Calculated properties

formula; symmetry; theory; B0 [GPa]; elastic shear modulus [GPa]; elastic modulus (E) [GPa]
BaRhIn2; Cmcm, orthorhombic; r2SCAN+rVV10; 50; 26; 66